Simulation summary

Within r2SCAN+U, Ba4FeNbO8 (P21/c) is found to have a ΔEf of -2.93 eV/atom.